Task: estimate the r2SCAN result for Ti₅Nb₂NiSi₈ (space group Pm) (+2% equibiaxial strain in (001), other strain components zero).
Answer: density of states within about 0.4 eV of the Fermi level 0.478 states/eV per atom, energy relative to the unstrained cell 12.49 meV/atom and mean in-plane stress, positive in tension 6.845 GPa

Q: What does PET-OMAD-S (machine-learned potential) give for Sn₂PbSi (space group R3m)?
A: The bulk modulus is 42 GPa.

Task: estimate the PBEsol result for Sn₂GeSiO₈ (space group C2) (under uniaxial strain of +1.5% in the [100] direction).
Answer: lattice constant a 7.120 Å, lattice constant b 7.033 Å, lattice constant c 7.652 Å, density 4.040 g/cm³, mean distance to the nearest neighbour 1.741 Å and shortest distance from O to its first shell of neighbours 1.638 Å

Q: What does AM05 give for CrMoN₂ (space group R3̄m) (in the TiMoN₂ lattice)?
A: The net moment is 0.68 μB per atom.

Task: estimate the HSE06 result for ordered Hg₀.₅Zn₀.₅Se (space group P3̄m1).
Answer: calculated band gap 1.25 eV

Q: What does MS2 give for In₂AlPAs₂ (space group Cm) (at a pressure of 2 GPa)?
A: The hole mass (harmonic mean over directions) is 0.174 m_e.

Task: estimate the PBEsol result for Y₂ZrO₅ (space group Pnma).
Answer: mean electron mass 0.56 electron masses

Q: What does PBEsol give for an atomically thin sheet of BiSbTe₃ (biaxial in-plane strain ε = +3%)?
A: The electron affinity is 4.85 eV.

Task: estimate the PBEsol result for ZrSi₂Ge₃ (space group P3m1).
Answer: volume 23.5 Å³ per atom

Q: What does PBE give for Sr₂HfSnO₆ (space group Fm3̄m)?
A: The energy of formation is -2.77 eV per atom.

Task: estimate the Stillinger-Weber (force field) result for Cd₂Zn₃SeTe₄ (space group R3m).
Answer: elastic constant C44 19.28 GPa, Poisson's ratio (Hill average) 0.310, longitudinal speed of sound in a polycrystal 3.715 km/s, transverse speed of sound in a polycrystal 1.951 km/s and elastic Debye temperature 210.7 K

Q: What does revPBE give for B2 FeCo?
A: The density of states within about 0.2 eV of the Fermi level is 0.667 states/eV per atom, the mean Fermi velocity is 4.093 10⁵ m/s, the spin polarisation near the Fermi level is -54.28 % and the largest spin moment on one atom is 2.840 μB.
Experimentally, it has an ordered moment of 3 μB (B2, for Fe, ordered alloy, approximate value, polarised neutron diffraction).

Task: estimate the WC result for zinc-blende SiGe (space group F-43m) (remark: doubtful: it includes the strain energy of another functional's geometry).
Answer: energy of formation 0.02 eV per atom

Q: What does LDA give for BaCaHf₂O₆ (space group P4mm) (P4mm-type order, 67% pairs of dissimilar atoms)?
A: The hole mass (harmonic mean over directions) is 1.660 m_e, the highest zone-centre vibration of the computed cell is 854.9 cm⁻¹ and the energy relative to the I4mm order is 0.045 meV/atom.

Q: What does PBEsol give for Pt₃CoSiGe₃ (space group Pm)?
A: The mean distance from the Co site to its 10 nearest neighbours is 2.615 Å.

Task: estimate the HSE06@PBE result for AlBN₂ (space group Pmm2).
Answer: calculated smallest direct gap 4.178 eV

Task: estimate the PBE result for Sn5S2SeTe2 (space group I4mm) (at 3 GPa).
Answer: change in volume -6.981 %

Task: estimate the PBE result for TaNbO₅ (space group Pmc2₁) (biaxially strained by -1.5% in the (010) plane).
Answer: mean electron mass 0.79 electron masses

Task: estimate the r2SCAN result for TaNb₂CN₂ (space group Imm2) (biaxially strained by +1.5% in the (001) plane).
Answer: lattice constant a 3.165 Å, lattice constant b 4.454 Å, lattice constant c 9.499 Å, density 10.09 g/cm³, mean distance to the nearest neighbour 2.186 Å and shortest distance from C to its first shell of neighbours 2.132 Å

Q: What does MACE-MPA-0+D3(BJ) (machine-learned potential) give for tetragonal SrHfO3 (space group I4/mcm)?
A: The volume is 13.7 Å³ per atom.

Task: estimate the HSE06@PBE result for Tl₃AsSe₃ (space group R3m) (at a pressure of 1 GPa).
Answer: calculated smallest direct gap 0.963 eV
In the lab, Tl3AsSe3 (R3m) at ambient pressure shows a band gap of 1.3 eV.

Task: estimate the r2SCAN result for HfZrO4 (space group I41/a) (+2% biaxial strain in the (001) plane).
Answer: mean electron mass 0.86 electron masses

Task: estimate the r2SCAN result for RuNi₃Si₄ (space group R3).
Answer: density of states within about 0.2 eV of the Fermi level 0.305 states/eV per atom

Q: What does PBEsol give for Ge₂Sb₂Te₅ (space group Cm) (+3% strain along the [001] axis, no transverse cell relaxation) (remark: doubtful: the gap is so narrow that the bands may be crossed or inverted)?
A: The calculated band gap is 0.02 eV.
As measured, unstrained Ge2Sb2Te5 (phase not stated) has an optical gap of 0.5 eV (polycrystal, optical absorption).

Q: What does r2SCAN give for SrTiNi₂Zn (space group Amm2) (biaxially strained by -1% in the (001) plane)?
A: The longest distance from Sr to its first shell of neighbours is 3.400 Å and the strain normal to the (001) plane is 1.042 %.

Task: estimate the r²SCAN+D3(BJ) result for Na2LiSbO4 (space group P-6m2).
Answer: volume 12.5 Å³ per atom

Task: estimate the PBEsol result for ZrSiO₄ (space group F4̄3m).
Answer: lowest optical phonon at the zone centre (negative if imaginary) 49.30 cm⁻¹

Q: What does WC give for an atomically thin sheet of TaWS₂Se₂?
A: The calculated band gap is 0.00 eV.

Task: estimate the PBE result for GeHf₅N₈ (space group Pm).
Answer: bulk modulus 121 GPa

Q: What does LDA give for fcc Ti (remark: doubtful)?
A: The transverse speed of sound in a polycrystal is 2.470 km/s and the elastic Debye temperature is 328.9 K.
Experimentally, Ti (P63/mmc) has a transverse speed of sound of 3.12 km/s (commercially pure). Experimentally, Ti (phase not stated) has a Debye temperature of 420 K (mostly from low-temperature calorimetry).

Task: estimate the PBE result for HgZnSSe (space group R3m) (at 2 GPa) (remark: without LO-TO splitting).
Answer: top optical phonon 268 cm⁻¹

Task: estimate the GLLB-SC result for β-quartz GeO₂.
Answer: calculated band gap 5.70 eV
Experimentally, GeO2 (rutile, P42/mnm) has a band gap of 4.68 eV.